1. IrSi (space group Pnma), Br trapped at a vacancy of Ir, Br next to 6 Si and 1 Ir: r²SCAN nearest Br–Si separation 2.37 Å, nearest Br–Ir separation 2.45 Å, off-center displacement of Br from the vacancy at the nearest ideal Ir site 0.59 Å